* Al2In2NAs2Sb (space group Pmm2): PET-OMAD-S (machine-learned potential) volume 23 Å³ per atom